DFT results

## Ga2Nd2CaO7 (No. 9), (010)-oriented surface
r²SCAN results
remark: 4f levels left out
ionization potential (IP): 6.21 eV

## Pb2InTe2Br (P21/m), (100) surface
r2SCAN+rVV10 results
ionization potential (IP): 5.10 eV

## ThCu2RaS4 (No. 12), (001)-oriented surface
r²SCAN results
ionization potential (IP): 2.33 eV

## CuBiI4 (No. 91), (110)-oriented surface
r²SCAN results
ionization potential (IP): 5.81 eV

## CaNaSbO4 (No. 14), (011)-oriented surface
r²SCAN results
ionization potential (IP): 4.70 eV

## CuTaO3 (R-3), (0001) surface
r²SCAN results
ionization potential (IP): 4.78 eV

## Hf3Tl4O12 (No. 2), (111)-oriented surface
r²SCAN results
ionization potential (IP): 6.88 eV

## Sc3AsS3 (Pm-3m), (110) surface
r²SCAN results
ionization potential (IP): 4.78 eV

## hexagonal La2O3 (No. 164), (01-11)-oriented surface
r²SCAN results
ionization potential (IP): 5.01 eV

## TiTl2F6 (No. 164), (0001)-oriented surface
r2SCAN+U+rVV10 results
ionization potential (IP): 7.54 eV

## TlO2H (No. 36), (010)-oriented surface
r2SCAN+rVV10 results
ionization potential (IP): 6.27 eV

## ordered CdTe0.75S0.25 (No. 160), (11-20)-oriented surface
r2SCAN+rVV10 results
ionization potential (IP): 5.62 eV